First-principles data

formula  theory  remark  change in zero-point energy on going from the free gas to the transition state for passing through [eV]
isolated H<sub>2</sub> molecule on unsupported graphene with a V<sub>10</sub> pore (two fused hexagons removed) terminated by 8 H atoms, one per edge atom  r²SCAN+rVV10  -  0.072
one NH<sub>3</sub> molecule on free-standing monolayer H-phase MoS<sub>2</sub> with a seven-atom vacancy of one Mo and its six S neighbours  r²SCAN+rVV10  the empty opening is metastable; the gas bonds to the opening on its way, and may stay there; the molecule can also react with the sheet  0.008